Computed values

We ran PBEsol on rescaled r²SCAN geometries (VASP) on As on Si's site at the stacking fault (4,1) on (0001) in SiC (space group P63mc) (4H polytype, Zhdanov numbers counted towards the Si face, charge +1, relative to its cubic site in the bulk on the polar fault's lower-energy side) (remark: not checked against measurements; uncertain by about 0.005 eV from the potential step across the fault) and found that its E_seg (cubic stacking, 0.3 Å from the fault midplane toward the cation face) is 0.088 eV, its site energy at 2.2 Å from the fault center toward the anion face (cubic stacking) is 0.022 eV and its site energy at 4.7 Å from the fault center toward the anion face (cubic stacking) is -0.004 eV.
We ran HSE06 on r²SCAN geometries (VASP) on Sb on Si's site at the coherent twin boundary on (111) in Si (space group Fd-3m) (charge +1, relative to its site in the bulk) (remark: not checked against measurements) and found that its site energy at 1.2 Å from the fault center (hexagonal stacking) is -0.041 eV and its segregation energy in a cubic-stacked layer 2.0 Å from the fault centre is 0.000 eV.